Sr3CaSn4O12 (space group Pm), neutral O vacancy (site 2 of 8), 40-atom cell, from the pure elements by SevenNet-0+D3(BJ) (machine-learned potential) → ΔEf 4.71 eV
W3MoS6Se2 (space group P-6m2, hexagonal), neutral vacant W site (Va_W) (next to 3 S and 3 Se), calculated in a cell of 36 atoms by HSE06 → calculated E_LUMO − E_HOMO 0.000 eV
MgGe2I6 (space group C2/m, monoclinic) by MS0 → electron effective mass m* 0.50 m₀
L12 NbRu3, Zr substitutional on Nb (Zr_Nb), 11.1% Zr doping by TASK → mean density of states in a window of roughly ±0.4 eV centred on EF 1.018 states/eV per atom
TiAu4 (space group C2/m, monoclinic), Li substitutional on Au (Li_Au), 1 out of 24 by HSE06 (remark: doubtful: the average over energy may be far from the value at the Fermi level itself, and can even change the other way) → mean density of states in a window of roughly ±0.4 eV centred on EF 0.422 states/eV per atom
SrLa7 (space group Immm, orthorhombic) by PBEsol → volume 36.1 Å³ per atom
half-Heusler ZrPdGe (space group F-43m, cubic), (110) facet, 4.3 Å thick layer by r2SCAN → mean nearest-neighbor separation 2.568 Å, height difference between the highest and lowest nuclei in the film 2.486 Å, minimum atomic pair distance r_min 2.513 Å
Li2ZnGeS4 (space group Pc, monoclinic) by HSE06 → calculated widest DOS gap near the Fermi level EF 3.920 eV, calculated E_LUMO − E_HOMO 3.920 eV; vs experiment: band gap 3.49 eV (β, monoclinic)